We ran r²SCAN on Y₃Pt₈Zn (R3m) and found that its 450 nm reflectance is 58 %, its 550 nm reflectance is 60 %, its 633 nm reflectance is 51 % and its 650 nm reflectance is 50 %.
We ran r²SCAN on Ba₄InNb₃O₁₂ (Im3̄m) and found that its 450 nm reflectance is 13 %, its 550 nm reflectance is 10 %, its 633 nm reflectance is 7 % and its 650 nm reflectance is 6 %.
When Sr2Pd3CuSi4 (P-4m2) is calculated with r²SCAN, the 450 nm reflectance is 48 %, the 550 nm reflectance is 65 %, the 633 nm reflectance is 71 % and the 650 nm reflectance is 72 %.
When Mg6Zn2Sn (Immm) is calculated with r²SCAN, the 450 nm reflectance is 80 %, the 550 nm reflectance is 79 %, the 633 nm reflectance is 78 % and the 650 nm reflectance is 78 %.
When Fe₄NiRh₅ (P4/mmm) is calculated with r²SCAN, the 450 nm reflectance is 61 %, the 550 nm reflectance is 58 %, the 633 nm reflectance is 58 % and the 650 nm reflectance is 58 %.
We ran r²SCAN on CaRuSi3 (I4mm) and found that its 450 nm reflectance is 50 %, its 550 nm reflectance is 58 %, its 633 nm reflectance is 63 % and its 650 nm reflectance is 65 %.
We ran r²SCAN on Y₂ScGa (P4/mmm) and found that its 450 nm reflectance is 52 %, its 550 nm reflectance is 50 %, its 633 nm reflectance is 49 % and its 650 nm reflectance is 49 %.
We ran r²SCAN on ZrRuAl₃ (Pm3̄m) and found that its 450 nm reflectance is 50 %, its 550 nm reflectance is 47 %, its 633 nm reflectance is 52 % and its 650 nm reflectance is 52 %.